| Compound | Symmetry | System | Theory | Surface energy [J/m2] |
|---|---|---|---|---|
| Cr2SnTeO8 | Cmmm | (112) surface, ending in 4 O over Cr2SnTe | r2SCAN+U | 1.77 |
| SmCoSi2 | Cmcm | (110) surface, ending in Sm over Si | r2SCAN | 1.61 |
| BaCrF5 (110) surface | P212121, No. 19 | terminated by half a layer of F, with half a layer of F and F beneath | r2SCAN+U | 0.46 |
| Au2Al | Pnnm | (100) surface, ending in half a plane of Au over half a plane of Au and Au | r2SCAN | 1.20 |
| zinc orthosilicate-I (11-20) surface | - | terminated by half a layer of O, with 2 O and Zn2Si beneath | r2SCAN | 1.14 |
| Ba9In4 (001) surface | I4/m, No. 87 | Ba9In4-terminated, with Ba9In4 beneath | r2SCAN | 0.43 |
| WMoSe4 | P-3m1 | (0001) surface, ending in Se over Mo, Se, Se and W | r2SCAN+rVV10 | 0.20 |
| LaNiSb (110) surface | F-43m, No. 216 | LaNiSb-terminated, with LaNiSb beneath | r2SCAN | 0.98 |
| ordered Sn0.25Ge0.75O2 (010) surface | Immm, No. 71 | terminated by 2 O, with SnGe3O4 beneath | r2SCAN | 1.19 |
| strontium pyrotantalate (110) surface | Cmcm, No. 63 | SrO-terminated, with O beneath | r2SCAN | 1.26 |
| Er2Ru3Ge5 | Ibam | (010) surface, ending in Ge over Ru | r2SCAN | 1.45 |
| ScRe2 (10-10) surface | P63/mmc, No. 194 | Sc2Re-terminated, with 2 Re beneath | r2SCAN | 2.68 |
| ScGeO (100) surface | P4/nmm, No. 129 | terminated by half a layer of ScGeO, with ScGeO beneath | r2SCAN | 1.06 |
| barium copper tin sulfide (0001) surface | P3121, No. 152 | terminated by half a layer of Ba, with S beneath | r2SCAN | 0.52 |
| C3H4KN3OS3 (011) surface | P-1, No. 2 | terminated by H (out of HN), with S (out of HS), H (out of HS), N (out of HN) and C beneath | r2SCAN+rVV10 | 0.23 |
| CaMn2P2 (103) surface | I4/mmm, No. 139 | Mn-terminated, with P beneath | r2SCAN | 0.70 |
| Sn3Te2S (001) surface | Immm, No. 71 | terminated by half a layer of SnS, with Sn beneath | r2SCAN+rVV10 | 0.38 |
| Cu3Au-type Ni3Sn (111) surface | - | Ni3Sn-terminated, with Ni3Sn beneath | r2SCAN | 1.57 |
| B2 rhodium aluminide (111) surface | - | terminated by half a layer of Rh, with Al beneath | r2SCAN | 2.41 |
| YFe2Si2 | I4/mmm | (101) surface, ending in half a plane of Y over Fe | r2SCAN | 1.99 |
| Ru2FeAl | Fm-3m | (111) surface, ending in half a plane of Al over Ru | r2SCAN | 3.07 |
| BaAg2MgV2O8 | P-3 | (10-10) surface, ending in AgO (out of AgVO2) over VO (out of AgVO2) and O | r2SCAN | 0.87 |
| inverse Heusler Fe2CoSi | F-43m | (100) surface, ending in half a plane of FeSi over FeCo | r2SCAN | 2.69 |
| TaMoN (001) surface | P4/nmm, No. 129 | N-terminated, with Ta beneath | r2SCAN | 1.43 |